Task: estimate the r2SCAN+rVV10 on rescaled rev-vdW-DF2 geometries result for substitutional Ga on one Si site 0.5 Å below the Si-terminated (112) surface of tetragonal WSi2 (remark: the same calculation in rev-vdW-DF2 missed its lab check on pure metals).
Answer: substitution energy (Ga taken from gaseous GaH3 minus 3/2 H2, Si returned to solid Si) -1.53 eV and segregation energy (from the like site 4.4 Å deep, negative if this site is favored) -0.57 eV

Q: What does DD-PBE0 on HSE06 geometries give for hydrogen in an interstitial position complexed with germanium at the aluminum position in α-Al2O3 (charge +1, spin 1/2, about C1 symmetry, nucleus: O with 3 Al at 1.84 to 1.96 Å and 1 Ge at 1.94 Å, 1.94 Å from the atom with the most spin) (remark: this charge is never the stable one)?
A: The isotropic ¹⁷O hyperfine coupling a is -147 MHz, the axial ¹⁷O hyperfine coupling b (A∥ = a + 2b) is -20.8 MHz, the quadrupole coupling eQVzz/h of ¹⁷O is 2.94 MHz and the net spin on the atom (in its Voronoi cell) is 0.125 electrons.

Q: What does HSE06 on r2SCAN geometries give for an O atom (bonded to 1 In, 2 Ga and 1 Zn; 2.73 Å from the defect) at an O vacancy (charge 0; the missing O was bonded to 1 In and 2 Ga; nearest metals Ga at 1.5 Å, Ga at 1.5 Å, In at 2.3 Å, Ga at 2.7 Å and Ga at 3.5 Å) in non-crystalline In–Ga–Zn oxide with [In]:[Ga]:[Zn] = 2:3:1 (remark: such values missed their lab check; a learned potential made the glass; the sign means little, as η is near 1)?
A: The quadrupole coupling C_Q of ¹⁷O is -3.12 MHz.

Q: What does PBE0-D3(BJ) give for gaseous GaMe2(OiPr)?
A: The Ga-C distance (centre to ligand) is 1.953 Å, the Ga-O distance (centre to ligand) is 1.792 Å, the intrinsic atomic orbital charge on the central Ga is 1.03 e and the Bader charge on the central Ga is 1.47 e.

Q: What does rev-vdW-DF2 give for breakdown of CH2NH2 already adsorbed on Co/Si-terminated CoSi(100) into CH2* and NH2* (remark: this method missed its lab check)?
A: The activation barrier from the adsorbed reactant is 1.01 eV.

Task: estimate the PBEsol on rescaled r2SCAN geometries result for a free-standing 0.63 nm thick (110) film of RuAl in Pm-3m (3 atomic layers, with 7.9 O atoms/nm² adsorbed in an ordered layer on the top face, 300 K, current along [1-10]) (remark: not checked against measurements; functionals differ widely on its moments).
Answer: ballistic conductance per width (Fermi level shifted by -0.2 eV) 6.64 G₀/nm, ballistic conductance per width (Fermi level shifted by -0.1 eV) 6.91 G₀/nm, ballistic conductance per width (Fermi level shifted by +0.1 eV) 6.25 G₀/nm and ballistic conductance per width (Fermi level shifted by +0.2 eV) 5.47 G₀/nm

Q: What does LDA on r2SCAN+rVV10 geometries give for a proton bound to oxygen at the 180-degree domain wall on (100) in polar orthorhombic (Pca21) ZrO2 (tetragonal motif maintained across the boundary, polar layers not offset, defect with charge +1 at (0.25, 0.75, 0.25) in the paraelectric parent cell, O site in 3-fold coordination, 51 Å² of boundary per defect) (remark: not checked against measurements; uncorrected for its images' field, which can attract the wall)?
A: The size of its energy difference between the two domains is 0.004 eV.

Q: What does ωB97M-V//ωB97X-D3(BJ) give for the gas-phase dissociative electron attachment e⁻ + ZrCpH3 → ZrCpH2⁻ + H (remark: not checked against measurements)?
A: The thermochemical threshold energy at 0 K is 2.44 eV.

Q: What does optB88-vdW//rev-vdW-DF2 give for the reaction Ru(EtCp)2* + O* → Ru(cyclo[C(CH2CH2)CHCHCHCH])(EtCp)* + OH* on Ru(10-11) (remark: this method puts whole depositions too far uphill)?
A: The reaction energy (each species adsorbed separately) is -1.80 eV.

Task: estimate the HSE06 (relaxed in HSE06) result for a-In-Ga-Zn-O (In:Ga:Zn = 1:3:6) containing an O_i defect (at a site where it rests at charge 0 as a peroxide ion, with O bonded to Ga at 2.25 Å, In at 2.27 Å, and O bonded to Ga at 1.92 Å, Zn at 2.03 Å, Zn at 2.27 Å) (remark: a learned potential made the glass; not checked against measurements, and a related check on crystals missed; one site in one model).
Answer: transition level below conduction band (0/-1) 0.66 eV, transition level below conduction band (-1/-2) 1.23 eV, transition level above valence band (0/-2) 1.73 eV, transition level above valence band (0/-1) 2.01 eV and transition level above valence band (-1/-2) 1.44 eV

Q: What does transition-state theory on r2SCAN+rVV10 give for the reaction O-H* + MoCp2H2 → O-MoH(C5H5)2* + H2 (MoCp2H2 = bis(cyclopentadienyl)dihydridomolybdenum) at a full inhibitor layer of (dimethylamino)trimethylsilane (bound by SiMe3(NMe2) + H* → SiC3H9* + C2H7N; 2.8 per nm²), less one molecule per cell, on OH-terminated amorphous SiO2 (4.1 OH nm⁻²) (lateral cell area 1.45 nm², under 10 Pa of gas) (remark: not checked against measurements; a spectator ligand has slipped on or left its metal; one patch of a glass that a learned potential made; the slab has a lower form; with estimated vibrations)?
A: The Arrhenius activation energy of the reaction from the adsorbed state (250 °C) is 2.42 eV, the log10 of the prefactor of the reaction from the adsorbed state in s⁻¹ (250 °C) is 12.7, the log10 of the rate constant of the reaction from the adsorbed state in s⁻¹ (250 °C) is -10.6, the log10 of the reverse rate constant in s⁻¹ (250 °C) is -5.5 and the log10 of the reaction probability per collision (250 °C) is -21.9.

Task: estimate the r2SCAN-D4//ωB97X-D3(BJ) result for gaseous C4H2 (name: butadiyne) (remark: not checked against measurements; the ion is at best metastable).
Answer: anion vertical detachment energy 0.93 eV

Task: estimate the PBEsol on r2SCAN geometries result for Ru on N's site in Ti2N in P42/mnm (remark: not checked against measurements).
Answer: solution energy (against bulk Ru and N2) 7.57 eV

Task: estimate the r2SCAN+rVV10 result for atomic O adsorbed on Ge(100)-(2×1), with one Cl on each dimer atom (coverage 0.78 per nm²) (remark: a bond of the surface opens).
Answer: deformation energy of the surface 0.89 eV, interaction energy of the deformed adsorbate and surface -6.36 eV, nonlocal dispersion term of the adsorption energy -0.11 eV, zero-point energy change on adsorption 0.08 eV and highest harmonic wavenumber of the adsorbate 801 cm-1

Q: What does r2SCAN+rVV10 give for the reaction Ni* + Cl* + CH4(g) → Ni(CH3)* + HCl(g) at a top Ni atom (originally bonded to 5 Cl) on NiCl2(10-14) (1.44 nm^2 surface supercell) (remark: not checked against measurements; another spin state is close in energy)?
A: The reaction energy of the ligand's uptake is 2.54 eV.

Q: What does harmonic transition-state theory on optB88-vdW//rev-vdW-DF2 give for BH2N(CH3)2(ads) → N(CH3)2(ads) + BH2(ads) on Mo(321) (remark: the same calculation in rev-vdW-DF2 missed its lab check on barriers)?
A: The log10 of the forward rate constant in s⁻¹ (200 °C) is 4.7, the log10 of the forward rate constant in s⁻¹ (300 °C) is 6.3, the log10 of the forward rate constant in s⁻¹ (400 °C) is 7.4, the log10 of the backward rate constant in s⁻¹ (300 °C, per site at unit coverages) is -0.1 and the log10 of the reaction probability per collision from the gas (300 °C) is 0.0.